First-principles data

Task: estimate the r2SCAN+rVV10 result for LaSnSb2 (space group P4/nmm, #129).
Answer: ratio of absorption cross-section to particle volume for a small sphere suspended in water at wavelengths of 400 to 700 nm 14 μm²/μm³ and ratio of absorption cross-section to particle volume for a small sphere suspended in water at wavelengths of 700 to 1350 nm 4.2 μm²/μm³

Q: What does r2SCAN give for Pd6AgAu (space group P4/mmm, #123)?
A: The ratio of absorption cross-section to particle volume for a small sphere suspended in water at wavelengths of 400 to 700 nm is 19 μm²/μm³ and the ratio of absorption cross-section to particle volume for a small sphere suspended in water at wavelengths of 700 to 1350 nm is 4.0 μm²/μm³.

Task: estimate the r2SCAN result for In5Al (space group P4/mmm).
Answer: ratio of absorption cross-section to particle volume for a small sphere suspended in water at wavelengths of 400 to 700 nm 2.7 μm²/μm³ and ratio of absorption cross-section to particle volume for a small sphere suspended in water at wavelengths of 700 to 1350 nm 0.75 μm²/μm³

Task: estimate the r2SCAN result for Zr3RuCu2 (space group P-3m1, #164).
Answer: ratio of absorption cross-section to particle volume for a small sphere suspended in water at wavelengths of 400 to 700 nm 17 μm²/μm³ and ratio of absorption cross-section to particle volume for a small sphere suspended in water at wavelengths of 700 to 1350 nm 4.7 μm²/μm³

Task: estimate the r2SCAN result for BaMg6Si2 (space group P4/mmm).
Answer: ratio of absorption cross-section to particle volume for a small sphere suspended in water at wavelengths of 400 to 700 nm 13 μm²/μm³ and ratio of absorption cross-section to particle volume for a small sphere suspended in water at wavelengths of 700 to 1350 nm 4.6 μm²/μm³

Q: What does r2SCAN give for Nb2PdIn (space group Pmma, #51)?
A: The ratio of absorption cross-section to particle volume for a small sphere suspended in water at wavelengths of 400 to 700 nm is 13 μm²/μm³ and the ratio of absorption cross-section to particle volume for a small sphere suspended in water at wavelengths of 700 to 1350 nm is 4.4 μm²/μm³.

Task: estimate the r2SCAN result for CaY2SnC (space group P4/mmm).
Answer: ratio of absorption cross-section to particle volume for a small sphere suspended in water at wavelengths of 400 to 700 nm 12 μm²/μm³ and ratio of absorption cross-section to particle volume for a small sphere suspended in water at wavelengths of 700 to 1350 nm 4.6 μm²/μm³

Task: estimate the r2SCAN result for MnFe8 (space group I4/mmm, #139).
Answer: ratio of absorption cross-section to particle volume for a small sphere suspended in water at wavelengths of 400 to 700 nm 13 μm²/μm³ and ratio of absorption cross-section to particle volume for a small sphere suspended in water at wavelengths of 700 to 1350 nm 4.4 μm²/μm³

Task: estimate the r2SCAN result for CeCoPH (space group P4/nmm, #129).
Answer: ratio of absorption cross-section to particle volume for a small sphere suspended in water at wavelengths of 400 to 700 nm 18 μm²/μm³ and ratio of absorption cross-section to particle volume for a small sphere suspended in water at wavelengths of 700 to 1350 nm 4.9 μm²/μm³

Q: What does r2SCAN give for HfNiIr2 (space group P4/mmm, #123)?
A: The ratio of absorption cross-section to particle volume for a small sphere suspended in water at wavelengths of 400 to 700 nm is 9.2 μm²/μm³ and the ratio of absorption cross-section to particle volume for a small sphere suspended in water at wavelengths of 700 to 1350 nm is 4.4 μm²/μm³.

Task: estimate the r2SCAN result for YMg5Rh2 (space group Immm, #71).
Answer: ratio of absorption cross-section to particle volume for a small sphere suspended in water at wavelengths of 400 to 700 nm 22 μm²/μm³ and ratio of absorption cross-section to particle volume for a small sphere suspended in water at wavelengths of 700 to 1350 nm 3.5 μm²/μm³

Task: estimate the r2SCAN result for Ca3ScMg4 (space group P4/mmm, #123).
Answer: ratio of absorption cross-section to particle volume for a small sphere suspended in water at wavelengths of 400 to 700 nm 31 μm²/μm³ and ratio of absorption cross-section to particle volume for a small sphere suspended in water at wavelengths of 700 to 1350 nm 7.6 μm²/μm³

Q: What does r2SCAN give for PdPt3B2 (space group Pm, #6)?
A: The ratio of absorption cross-section to particle volume for a small sphere suspended in water at wavelengths of 400 to 700 nm is 14 μm²/μm³ and the ratio of absorption cross-section to particle volume for a small sphere suspended in water at wavelengths of 700 to 1350 nm is 7.3 μm²/μm³.

Q: What does r2SCAN give for Nb2AlB6 (space group P6/mmm)?
A: The ratio of absorption cross-section to particle volume for a small sphere suspended in water at wavelengths of 400 to 700 nm is 14 μm²/μm³ and the ratio of absorption cross-section to particle volume for a small sphere suspended in water at wavelengths of 700 to 1350 nm is 5.0 μm²/μm³.

Task: estimate the r2SCAN result for Ti2FeNi9 (space group P4/mmm, #123).
Answer: ratio of absorption cross-section to particle volume for a small sphere suspended in water at wavelengths of 400 to 700 nm 8.4 μm²/μm³ and ratio of absorption cross-section to particle volume for a small sphere suspended in water at wavelengths of 700 to 1350 nm 2.0 μm²/μm³

Task: estimate the r2SCAN+rVV10 result for La2Te (space group I4/mmm, #139).
Answer: ratio of absorption cross-section to particle volume for a small sphere suspended in water at wavelengths of 400 to 700 nm 32 μm²/μm³ and ratio of absorption cross-section to particle volume for a small sphere suspended in water at wavelengths of 700 to 1350 nm 5.4 μm²/μm³

Task: estimate the r2SCAN result for CaCd4 (space group Immm, #71).
Answer: ratio of absorption cross-section to particle volume for a small sphere suspended in water at wavelengths of 400 to 700 nm 17 μm²/μm³ and ratio of absorption cross-section to particle volume for a small sphere suspended in water at wavelengths of 700 to 1350 nm 4.1 μm²/μm³

Q: What does r2SCAN give for HfNb3C4 (space group Pm-3m, #221)?
A: The ratio of absorption cross-section to particle volume for a small sphere suspended in water at wavelengths of 400 to 700 nm is 18 μm²/μm³ and the ratio of absorption cross-section to particle volume for a small sphere suspended in water at wavelengths of 700 to 1350 nm is 8.6 μm²/μm³.

Q: What does r2SCAN give for MgRh2Zn2 (space group P4/mbm, #127)?
A: The ratio of absorption cross-section to particle volume for a small sphere suspended in water at wavelengths of 400 to 700 nm is 23 μm²/μm³ and the ratio of absorption cross-section to particle volume for a small sphere suspended in water at wavelengths of 700 to 1350 nm is 5.1 μm²/μm³.

Task: estimate the r2SCAN result for LaAgGa (space group C2/m, #12).
Answer: ratio of absorption cross-section to particle volume for a small sphere suspended in water at wavelengths of 400 to 700 nm 21 μm²/μm³ and ratio of absorption cross-section to particle volume for a small sphere suspended in water at wavelengths of 700 to 1350 nm 6.1 μm²/μm³

Task: estimate the r2SCAN result for Mg2CuSi (space group Amm2, #38).
Answer: ratio of absorption cross-section to particle volume for a small sphere suspended in water at wavelengths of 400 to 700 nm 10 μm²/μm³ and ratio of absorption cross-section to particle volume for a small sphere suspended in water at wavelengths of 700 to 1350 nm 5.8 μm²/μm³

Q: What does r2SCAN give for AuSbAs2 (space group C2/m, #12)?
A: The ratio of absorption cross-section to particle volume for a small sphere suspended in water at wavelengths of 400 to 700 nm is 12 μm²/μm³ and the ratio of absorption cross-section to particle volume for a small sphere suspended in water at wavelengths of 700 to 1350 nm is 4.5 μm²/μm³.

Q: What does r2SCAN give for Mg3Ga2 (space group R-3c, #167)?
A: The ratio of absorption cross-section to particle volume for a small sphere suspended in water at wavelengths of 400 to 700 nm is 5.9 μm²/μm³ and the ratio of absorption cross-section to particle volume for a small sphere suspended in water at wavelengths of 700 to 1350 nm is 3.6 μm²/μm³.

Q: What does r2SCAN give for AlHf4S8 (space group F-43m, #216)?
A: The ratio of absorption cross-section to particle volume for a small sphere suspended in water at wavelengths of 400 to 700 nm is 3.9 μm²/μm³ and the ratio of absorption cross-section to particle volume for a small sphere suspended in water at wavelengths of 700 to 1350 nm is 17 μm²/μm³.